Task: estimate the HSE06+D3(BJ) result for a nanosheet of MoWS<sub>2</sub>Te<sub>2</sub> (Pm) (1L).
Answer: computed band gap 1.61 eV